Computed values

Within r2SCAN, Rh2Cr2C (R-3m) is found to have a shear modulus G of 145 GPa, a Young's modulus E of 360 GPa, a Poisson's ratio (μ) of 0.24, a D_calc of 9.43 g cm⁻³, a bulk modulus of 233 GPa and a universal elastic anisotropy (AU) of 0.21.
Within r2SCAN, Zn3Dy (Pnma) is found to have a shear modulus G of 44.7 GPa, a Young's modulus E of 113 GPa, a Poisson's ratio (μ) of 0.27, a D_calc of 8.34 g cm⁻³, a bulk modulus of 82.3 GPa and a universal elastic anisotropy (AU) of 0.44.
Within r2SCAN, Hf2TlC (P63/mmc) is found to have a shear modulus G of 93.1 GPa, a Young's modulus E of 228 GPa, a Poisson's ratio (μ) of 0.22, a D_calc of 13.4 g cm⁻³, a bulk modulus of 138 GPa and a universal elastic anisotropy (AU) of 0.16. As measured, it has a density of 13.65 g/cm³ (M2AX (211 MAX phase), theoretical density from lattice parameters).
Pd7Li (Fm-3m) was studied in r2SCAN, where its shear modulus G equals 58.5 GPa, its Young's modulus E equals 156 GPa, its Poisson's ratio (μ) equals 0.34, its D_calc equals 10.7 g cm⁻³, its bulk modulus equals 161 GPa and its universal elastic anisotropy (AU) equals 1.0.
Within r²SCAN+rVV10, Y6CS2 (C2/m) is found to have a shear modulus G of 30.0 GPa, a Young's modulus E of 77.7 GPa, a Poisson's ratio (μ) of 0.29, a D_calc of 4.51 g cm⁻³, a bulk modulus of 62.8 GPa and a universal elastic anisotropy (AU) of 1.5.
LaYW2C3 (Cm) was studied in r2SCAN, where its shear modulus G equals 95.4 GPa, its Young's modulus E equals 238 GPa, its Poisson's ratio (μ) equals 0.25, its D_calc equals 9.54 g cm⁻³, its bulk modulus equals 155 GPa and its universal elastic anisotropy (AU) equals 0.37.
CrPSe3S (C2/m) was studied in r²SCAN+rVV10, where its shear modulus G equals 18.7 GPa, its Young's modulus E equals 46.6 GPa, its Poisson's ratio (μ) equals 0.25, its D_calc equals 4.34 g cm⁻³, its bulk modulus equals 24.6 GPa and its universal elastic anisotropy (AU) equals 4.7.
GaRhTiMg (F-43m) was studied in r2SCAN, where its shear modulus G equals 54.5 GPa, its Young's modulus E equals 145 GPa, its Poisson's ratio (μ) equals 0.33, its D_calc equals 6.82 g cm⁻³, its bulk modulus equals 142 GPa and its universal elastic anisotropy (AU) equals 3.7.
CaAuIn (P-62m) was studied in r2SCAN, where its shear modulus G equals 23.0 GPa, its Young's modulus E equals 61.6 GPa, its Poisson's ratio (μ) equals 0.34, its D_calc equals 8.20 g cm⁻³, its bulk modulus equals 62.2 GPa and its universal elastic anisotropy (AU) equals 1.8.
Within r2SCAN, TiAu2Zn (Fm-3m) is found to have a shear modulus G of 27.9 GPa, a Young's modulus E of 79.0 GPa, a Poisson's ratio (μ) of 0.41, a D_calc of 13 g cm⁻³, a bulk modulus of 152 GPa and a universal elastic anisotropy (AU) of 13.
Within r2SCAN, Ga2InMg9 (P4/mmm) is found to have a shear modulus G of 25.0 GPa, a Young's modulus E of 63.6 GPa, a Poisson's ratio (μ) of 0.27, a D_calc of 3.15 g cm⁻³, a bulk modulus of 46.6 GPa and a universal elastic anisotropy (AU) of 0.09.
VTiO3 (R3c) was studied in r²SCAN+U, where its shear modulus G equals 82.7 GPa, its Young's modulus E equals 217 GPa, its Poisson's ratio (μ) equals 0.31, its D_calc equals 4.69 g cm⁻³, its bulk modulus equals 195 GPa and its universal elastic anisotropy (AU) equals 0.03.